{"formula": "monoclinic HfO2", "sg": "P21/c", "case": "vacancy of Hf next to a vacancy of O, on the O site with 3 Hf neighbours at a mean 2.08 Å, net spin 0 μB at charge 0 and 1 μB at charge -1, in a metastable form at charge 0", "xc": "DD-r2SCAN", "remark": "a lower electronic state was found; one charge is never the lowest (negative U); the host also self-traps holes; such values missed their lab check", "vertical photoionization energy (hole release from charge 0) [eV]": 6.25}
{"formula": "w-AlN", "case": "V_N–Si_Al, net magnetization 1 μB (q = -1), 0 μB (q = -2), metastable geometry for q = -1", "xc": "DFT-r2SCAN", "remark": "one charge is never the lowest (negative U); such energies were too low in their lab check", "vertical photoionization energy (electron release from charge -2) [eV]": 1.93, "vertical emission energy if radiative (hole capture at charge -2) [eV]": 2.98}
{"formula": "zinc-blende ZnS", "sg": "F-43m", "case": "vacancy of S, net spin 0 μB at charge 0 and 1 μB at charge -1", "xc": "HISS", "remark": "such values missed their lab check", "vertical photoionization energy (electron release from charge -1) [eV]": 1.32, "vertical emission energy if radiative (hole capture at charge -1) [eV]": 2.60}
{"formula": "hexagonal La2O3", "sg": "P-3m1", "case": "point defect Cr_La, spin magnetic moments of 1 and 0 μB in charge states +4 and +3, respectively", "xc": "HISS", "remark": "an unsure charge correction; the host also self-traps holes; such values missed their lab check", "vertical photoionization energy (hole release from charge +4) [eV]": 2.09}
{"formula": "HfZrO4", "sg": "Pc", "case": "V_O–V_O, O site with Hf×2, Zr×1 at ⟨d⟩ = 2.11 Å plus O site with Hf×2, Zr×2 at ⟨d⟩ = 2.19 Å, spin moment 0 μB at q = -2, 1 μB at q = -3", "xc": "DFT-HSE06", "remark": "one charge is never the lowest (negative U); such energies were too low in their lab check", "vertical photoionization energy (electron release from charge -3) [eV]": 1.11}
{"formula": "cubic Y2O3", "sg": "Ia-3", "case": "point defect Ca_Y, Y site with 6 O ligands, mean bond length 2.28 Å, net spin moment 2 μB when the charge is +1 and 1 μB when it is 0", "xc": "DFT-HSE06", "remark": "the same atoms are lower as another defect; the host also self-traps holes; such energies were too low in their lab check", "vertical photoionization energy (hole release from charge +1) [eV]": 1.57}
{"formula": "bixbyite In2O3", "sg": "Ia-3", "case": "point defect Se_O, spin magnetic moments of 1 and 0 μB in charge states +1 and 0, respectively", "xc": "DFT-r2SCAN", "remark": "one charge is never the lowest (negative U); such energies were too low in their lab check", "vertical photoionization energy (electron release from charge 0) [eV]": 1.58}
{"formula": "zircon-type HfSiO4", "case": "point defect Co_Hf, spin magnetic moments of 3 and 2 μB in charge states -2 and -3, respectively", "xc": "HISS", "remark": "such values missed their lab check", "vertical photoionization energy (electron release from charge -3) [eV]": 1.46, "vertical emission energy if radiative (hole capture at charge -3) [eV]": 6.75}
{"formula": "alpha-Al2O3", "sg": "R-3c", "case": "point defect Mo_Al, spin magnetic moments of 2 and 1 μB in charge states -1 and -2, respectively", "xc": "DFT-HSE06", "remark": "such energies were too low in their lab check", "vertical photoionization energy (electron release from charge -2) [eV]": 1.52, "vertical emission energy if radiative (hole capture at charge -2) [eV]": 6.60}
{"formula": "tetragonal SrTiO3", "sg": "I4/mcm", "case": "vanadium on the titanium site, spin magnetic moments of 1 and 2 μB in charge states 0 and -1, respectively", "xc": "DFT-HSE06", "remark": "depends on the cell's size; may include a distortion of the host itself; such energies were too low in their lab check", "vertical photoionization energy (electron release from charge -1) [eV]": 1.88, "vertical emission energy if radiative (hole capture at charge -1) [eV]": 1.47}
{"formula": "4H-SiC", "sg": "P63mc", "case": "H_i–P_C, C(h) site, total magnetization 0 μ_B (q = +2) and 1 μ_B (q = +1), metastable structure at q = +2", "xc": "HISS", "remark": "one charge is never the lowest (negative U); the pair isn't bound at some charges; such values missed their lab check", "vertical photoionization energy (electron release from charge +1) [eV]": 3.67}
{"formula": "zinc-blende InP", "sg": "F-43m", "case": "interstitial P, net spin 1 μB at charge 0 and 0 μB at charge -1", "xc": "DD-r2SCAN", "remark": "such values missed their lab check", "vertical photoionization energy (electron release from charge -1) [eV]": 0.47, "vertical emission energy if radiative (hole capture at charge -1) [eV]": 1.01}
{"formula": "β-Ga2O3", "sg": "C2/m", "case": "point defect Se_O, O site with 4 Ga ligands, mean bond length 2.01 Å, net spin moment 1 μB when the charge is +5 and 0 μB when it is +4", "xc": "DD-r2SCAN", "remark": "it has rearranged away from the named sites; one charge is never the lowest (negative U); an unsure charge correction; the host also self-traps holes; such values missed their lab check", "vertical photoionization energy (hole release from charge +5) [eV]": 2.75}
{"formula": "Ge-I", "case": "S_Ge–Bi_Ge, spin magnetic moments of 0 and 1 μB in charge states +1 and 0, respectively", "xc": "HISS", "remark": "it has rearranged away from the named sites; one charge is never the lowest (negative U); such values missed their lab check", "vertical photoionization energy (electron release from charge 0) [eV]": 0.54, "vertical emission energy if radiative (hole capture at charge 0) [eV]": 0.52}
{"formula": "cubic BN", "case": "point defect N_B, net magnetization 1 μB (q = -1), 0 μB (q = -2), metastable geometry for q = -2", "xc": "DD-r2SCAN", "remark": "such values missed their lab check", "vertical photoionization energy (electron release from charge -2) [eV]": 1.61, "vertical emission energy if radiative (hole capture at charge -2) [eV]": 5.07}
{"formula": "alpha-BeO", "case": "point defect B_Be, net magnetization 0 μB (q = -3), 1 μB (q = -4), metastable geometry for q = -4", "xc": "DFT-HSE06", "remark": "the same atoms are lower as another defect; an unsure charge correction; such energies were too low in their lab check", "vertical photoionization energy (electron release from charge -4) [eV]": 2.56, "vertical emission energy if radiative (hole capture at charge -4) [eV]": 7.00}
{"formula": "sinoite (Si2N2O)", "case": "vanadium on the silicon site, spin magnetic moments of 2 and 3 μB in charge states -1 and -2, respectively", "xc": "DFT-r2SCAN", "remark": "one charge would lose its carrier to a band; such energies were too low in their lab check", "vertical photoionization energy (electron release from charge -2) [eV]": 1.03, "vertical emission energy if radiative (hole capture at charge -2) [eV]": 4.60}
{"formula": "anatase (TiO2)", "case": "point defect Co_Ti, net magnetization 3 μB (q = 0), 4 μB (q = -1), metastable geometry for q = 0", "xc": "DFT-r2SCAN", "remark": "the same atoms are lower as another defect; a lower electronic state was found; the host also self-traps holes; such energies were too low in their lab check", "vertical photoionization energy (hole release from charge 0) [eV]": 1.86}
{"formula": "monoclinic ZrO2", "sg": "P21/c", "case": "point defect Tc_Zr, spin magnetic moments of 1 and 0 μB in charge states -4 and -5, respectively", "xc": "DFT-r2SCAN", "remark": "one charge is never the lowest (negative U); such energies were too low in their lab check", "vertical photoionization energy (electron release from charge -5) [eV]": 0.90}
{"formula": "wurtzite ZnO", "case": "point defect P_O, spin magnetic moments of 0 and 1 μB in charge states +1 and 0, respectively", "xc": "DD-r2SCAN", "remark": "one charge is never the lowest (negative U); a lower electronic state was found; such values missed their lab check", "vertical photoionization energy (electron release from charge 0) [eV]": 3.05, "vertical emission energy if radiative (hole capture at charge 0) [eV]": 0.30}